## Tl2PtBr4Cl2 (space group I4/mmm)
WC results
m_e*: 0.40 mₑ